DFT results

[r2SCAN] FrIF6 (R-3): hole mass (in the ab plane) = 9.3 m_e, hole mass (along c) = 23 m_e
[r2SCAN] AlPdTi2 (Cmmm): states at the Fermi level = 0.63 per eV per atom
[r2SCAN] Sn2In5Ca4 (P2/m): resistivity times mean free path along worst axis = 25.8 ×10⁻¹⁶ Ω m²
[r2SCAN+rVV10] BiSr3P (Pm-3m): volume = 37.6 Å³ per atom
[r2SCAN] ThAu (Cmcm): width of hyperbolic range = 0.00 eV, mean interband ε2 from 800 to 2500 nm = 41
[r2SCAN+rVV10] Rb2SrCeS4 (P2/m): electrons per atom (filled shells, Rb 4p) = 6.0, band centre from the valence band top (filled shells, Rb 4p) = -10.07 eV, electrons per atom (filled shells, Ce 5d) = 2.1, electrons per atom (filled shells, Ce 4f) = 1.0, band centre from the valence band top (filled shells, Ce 4f) = -0.68 eV, electrons per atom (filled shells, S 3p) = 5.0
[r2SCAN + spin-orbit coupling] ZrPaCrO6 (P-31c): spin magnetisation = 0.31 T
[r2SCAN] BiCuPdS3 (P212121): electron mass (along a) = 0.61 m_e, electron mass (along b) = 0.62 m_e, electron mass (along c) = 0.71 m_e
[r2SCAN+rVV10] PuNaRbBr6 (P-31c): computed band gap = 1.02 eV
[r2SCAN] CuCo6Sc12 (Im-3): field gradient Vzz (Sc) = -2.07 ×10²¹ V/m², field gradient's asymmetry (Sc) = 0.49, quadrupole coupling size (Sc) = 11.0 MHz, highest NQR line (Sc) = 2.30 MHz, field gradient Vzz (Co) = 4.88 ×10²¹ V/m², field gradient's asymmetry (Co) = 0.56
[r2SCAN] PtNi6Co5 (Cmmm): net moment = 1.19 μB per atom
[r2SCAN+rVV10 shifted to the HSE06 gap] HoRbSeS (R3m): refractive index at 589 nm (across c) = 2.37, refractive index at 589 nm (along c) = 2.24
[r2SCAN] SnAg3Sr2 (Pmc21): resistivity times mean free path along worst axis = 38.8 ×10⁻¹⁶ Ω m²
[HSE06] AcCd3P3 (P63/mmc): computed least direct gap = 1.29 eV, computed band gap with spin-orbit coupling = 1.14 eV, computed least direct gap with spin-orbit coupling = 1.26 eV
[r2SCAN] Ti4Pd3Zn2 (P-3m1): net moment = 0.19 μB per atom
[r2SCAN] RuNa3O5 (P3121): field gradient Vzz (Ru) = 25.5 ×10²¹ V/m², field gradient's asymmetry (Ru) = 0.72, quadrupole coupling size (Ru) = 284 MHz, highest NQR line (Ru) = 78.6 MHz
[r2SCAN] GaMgF5 (C2221): quadrupole coupling size (Ga) = 24.6 MHz, highest NQR line (Ga) = 12.4 MHz
[r2SCAN] GaMgGd (P-62m): energy of formation = -0.54 eV per atom
[r2SCAN] TaCr3Ag2S8 (P2221): mean Bader basin volume (Ag) = 20.9 Å³, mean Bader basin volume (Cr) = 10.0 Å³, mean Bader basin volume (Ta) = 12.4 Å³, mean Bader basin volume (S) = 23.2 Å³
[r2SCAN] HfCuSi (Pnma): shear modulus = 94.5 GPa, Young's modulus = 238 GPa, Poisson ratio = 0.26, density = 9.98 g/cm³, hydrostatic bulk modulus = 165 GPa, universal anisotropy index = 0.20
[r2SCAN] Cu2NpLiP2 (P-3m1): volume = 15.3 Å³ per atom
[r2SCAN] HfNiCuIn (F-43m): permittivity at 633 nm (ε1) = -1.2, permittivity at 633 nm (ε2) = 14
[r2SCAN] Au5Ag5Cu2 (C2/m): interband ε2 (3 eV) = 5.5, interband ε2 (5 eV) = 4.3
[r2SCAN+rVV10] Cs2RbAcBr6 (P21/c): quadrupole coupling size (Rb) = 5.58 MHz, highest NQR line (Rb) = 2.81 MHz, field gradient Vzz (Ac) = 2.88 ×10²¹ V/m², field gradient's asymmetry (Ac) = 0.57